First-principles data

Formula	System	Method	Remark	Result
P21/c-phase ZrO2 with 6.25% of cation sites Al, 6.25% of cation sites Y and 3.12% of O sites vacant to compensate charge	fully relaxed, single Zr28Al2Y2O62 SQS	DFT-LDA	-	⟨ε^S⟩, static relative permittivity 18.8; ε_min^S (static, smallest principal value) 16.2; intermediate principal static dielectric constant (strain-clamped) 19.6; highest principal static k value at fixed strain 20.5
Pca2₁ HfO2 with 12.5% Nb on cation sites and 6.25% N on anion sites	fully relaxed, single Hf28Nb4O60N4 SQS	r2SCAN meta-GGA	-	⟨ε^S⟩, static relative permittivity 24.3; static dielectric constant along the long a axis at fixed strain 21.3; clamped static relative permittivity along b 26.3; static relative permittivity ε_r along the polar c-axis at constant strain 25.2
monoclinic P21/c ZrO2 with 6.25% cation-site Sc doping and 1.56% of O sites vacant for charge compensation	film constrained in plane to the (001) net of the polar phase, biaxially strained by -1%, own lowest-energy orientation, alloy modeled by one Zr30Sc2O63 SQS	DFT-LDA	not checked against measurements	⟨ε^S⟩, static relative permittivity 18.6; clamped out-of-plane static dielectric constant with the long axis normal to the film and the 2-fold axis in-plane 15.8; ε_∞ (mean) 5.26; ε_min^S (static, smallest principal value) 15.7; intermediate principal static dielectric constant (strain-clamped) 19.5; highest principal static k value at fixed strain 20.4
P42/nmc-phase Hf0.5Zr0.5O2 whose cation sites are 6.25% Nb and whose anion sites are 3.12% N	fully relaxed, single Hf15Zr15Nb2O62N2 SQS	r2SCAN meta-GGA	the same calculation in r2SCAN+rVV10 missed its lab check; the tetragonal cell is distorted, and is tetragonal only on average; functionals disagree widely	⟨ε^S⟩, static relative permittivity 40.5; ε_min^S (static, smallest principal value) 18.9; intermediate principal static dielectric constant (strain-clamped) 47.4; highest principal static k value at fixed strain 55.3
polar orthorhombic (Pca21) Hf0.5Zr0.5O2 with Zn on 9.38% of the cation sites and compensating vacancies on 4.69% of the O sites	stress-free, one quasi-random Zr15Hf14Zn3O61 cell	r2SCAN meta-GGA	linear only in small fields	⟨ε^S⟩, static relative permittivity 25.1; static dielectric constant along the long a axis at fixed strain 21.3; clamped static relative permittivity along b 25.7; static relative permittivity ε_r along the polar c-axis at constant strain 28.2
undoped tetragonal HfO2 (P42/nmc) with charge-uncompensated vacancies on 1.56% of O sites	relaxed lattice, Hf32O63 simulation cell	DFT-LDA	the same calculation in r2SCAN+rVV10 missed its lab check; functionals disagree widely	⟨ε^S⟩, static relative permittivity 59.7; ε_min^S (static, smallest principal value) 18.2; intermediate principal static dielectric constant (strain-clamped) 74.5; highest principal static k value at fixed strain 86.4
monoclinic Hf0.5Zr0.5O2 (P21/c)	film constrained in plane to the (011) net of the polar phase, biaxially strained by 0%, own lowest-energy orientation, alloy modeled by one Hf16Zr16O64 SQS	DFT-LDA	not checked against measurements	⟨ε^S⟩, static relative permittivity 22.7; static permittivity normal to the film (at fixed strain, with its long axis at about 45° to the film's normal, its twofold axis in the film's plane and the normal within its acute angle) 19.4; ε_∞ (mean) 5.15; ε_min^S (static, smallest principal value) 16.6; intermediate principal static dielectric constant (strain-clamped) 23.9; highest principal static k value at fixed strain 27.6
polar orthorhombic ZrO2 whose cation sites are 3.12% Gd and 3.12% Ga, with 1.56% of the O sites vacant to compensate	fully relaxed, single Zr30GdGaO63 SQS	DFT (PBEsol)	-	⟨ε^S⟩, static relative permittivity 27.8; static dielectric constant along the long a axis at fixed strain 22.9; clamped static relative permittivity along b 28.9; static relative permittivity ε_r along the polar c-axis at constant strain 31.6
(Ga, H) co-doped rutile TiO2 (1 Ti-site Ga and 1 interstitial H in 16 f.u.)	configuration: lowest energy found, geometry: stress-free, space group: P1, axes: ideal rutile with a ≤ b, single domain, 0 K, fixed strain	DFT-LDA	the same calculation in r2SCAN+rVV10 missed its lab check; the rutile cell can't hold a distortion that may lower it; functionals disagree over twofold along one direction; undoped rutile TiO2 comes out much too soft	⟨ε_s⟩ 158; a-axis static dielectric constant 108; static permittivity in the b direction 135; zero-frequency relative permittivity for E ∥ c 231
tetragonal (P42/nmc) ZrO2 with Si on 6.25% of the cation sites	clamped to the polar phase's (001) plane at -3% biaxial strain, in its own lowest orientation, one quasi-random Zr30Si2O64 cell	r2SCAN+rVV10	this method missed its lab check; the tetragonal cell is distorted, and is tetragonal only on average	⟨ε^S⟩, static relative permittivity 28.8; zero-frequency relative permittivity along the film normal at constant strain, with the tetrad axis parallel to the normal 19.4; ε_min^S (static, smallest principal value) 19.1; intermediate principal static dielectric constant (strain-clamped) 30.1; highest principal static k value at fixed strain 37.2
Fe-doped polar orthorhombic Hf0.5Zr0.5O2 (Pca2₁) with Fe on 6.25% of cation sites and charge-compensating vacancies on 1.56% of O sites	fully relaxed, single Hf15Zr15Fe2O63 SQS	DFT (PBEsol)	-	⟨ε^S⟩, static relative permittivity 25.9; static dielectric constant along the long a axis at fixed strain 21.7; clamped static relative permittivity along b 27.3; static relative permittivity ε_r along the polar c-axis at constant strain 28.7
monoclinic P21/c Hf0.5Zr0.5O2 with 6.25% cation-site Mg doping and 3.12% of O sites vacant for charge compensation	film constrained in plane to the (001) net of the polar phase, biaxially strained by 0%, own lowest-energy orientation, alloy modeled by one Hf15Zr15Mg2O62 SQS	r2SCAN+rVV10	not checked against measurements	⟨ε^S⟩, static relative permittivity 17.6; clamped out-of-plane static dielectric constant with the long axis normal to the film and the 2-fold axis in-plane 15.3; ε_∞ (mean) 4.60; ε_min^S (static, smallest principal value) 15.2; intermediate principal static dielectric constant (strain-clamped) 18.8; highest principal static k value at fixed strain 18.9